PBE run on chalcostibite copper antimony disulfide(011) surface finished: surface energy = 0.2 J/m2
PBE run on Nb-Rh compound NbRh5 [P-62m], (11-20) surface finished: surface energy = 2.3 J/m2
optB86b-vdW run on TiTeSe4 [Cmcm] finished: density = 5.26 g/cm³, states at Fermi level = 0.082 per eV per atom
r2SCAN+rVV10 run on cotunnite-type strontium chloride [Pnma] finished: energy of formation = -2.9 eV/atom; vs expt.: SrCl2 (Fm-3m): formation enthalpy -828.4 kJ/mol, or -2.862 eV/atom (298 K)
HSE06 with spin-orbit coupling run on magnesium molybdenum oxide (MgMoO3) [P-1] finished: computed band gap = 1.4 eV
r2SCAN+rVV10 run on LaSI [Pbca], (100) surface finished: ionization energy = 6.4 eV
r2SCAN run on Ca-Pd-Cd compound Ca2Pd2Cd [Immm] finished: volume = 23 Å³/atom
Our DFT code (r2SCAN) run on GaN–AlN alloy (26% AlN) doped with Mg to 10^15 cm⁻³, grown at 800 °C, anion share 1 and a hydrogen partial pressure of 10^0 bar, with a post-growth anneal at 800 °C (remark: hydrogen from H2 or its compound with the anion, whichever gives it the lower chemical potential) finished: Fermi level at 300 K = 0.299 eV, acceptor level = 0.241 eV
PET-MAD run on Ti-Nb-Pt compound TiNbPt8 [R-3m], (0001) surface finished: adsorption energy of whole H2O by a learned potential, which relaxed the structures = -0.40 eV
r2SCAN+rVV10 run on Be3Ga7AlI16 [P1] finished: density-of-states mass of the electrons = 0.76 mₑ, electron mass in the lightest direction = 0.41 mₑ, electron mass in the heaviest direction = 1.29 mₑ, electrons' distance to the next band at their edge = 0.06 eV, density-of-states mass of the holes = 1.66 mₑ, hole mass in the lightest direction = 0.80 mₑ
VASP (PBEsol with hybrid band edges) run on sample of CuI with 10^19.4 Li and 10^18.4 Ag dopant atoms per cubic centimeter that was grown at 200 °C (anion share 1, hydrogen pressure 10^−3 bar) before annealing at 200 °C (remark: hydrogen from H2 or its compound with the anion, whichever gives it the lower chemical potential) finished: log10 of the holes per cm³ = 19.03, log10 of the compensating charge per cm³ = 16.1, log10 of the solubility per cm³ = 21.17, supersaturation = -0.166 eV
r2SCAN run on actinium rhodium boride (Ac2Rh5B4) [Fmmm], (111) surface finished: surface energy = 1.6 J/m2
r2SCAN+rVV10 run on cesium zinc sulfide (Cs2Zn3S4) [C222] finished: density = 4.37 g/cm³, energy above competing phases = 37 meV/atom, cohesive energy = 3.24 eV/atom; vs expt.: Cs2Zn3S4 (Cs2Mn3S4 type, Ibam): density 4.22 g/cm³ (directly measured density)
r2SCAN run on lithium lead bromide (LiPbBr3) [Cmcm] finished: computed least direct gap = 3.77 eV
r2SCAN run on Rh2FeSn [Fm-3m] finished: energy of formation = -0.3 eV/atom
Our DFT code (PBEsol) run on Si: the Si(001) surface with 1 O, 1 Si and 1 H added, structure a86a95 finished: energy from the start = -1.34 eV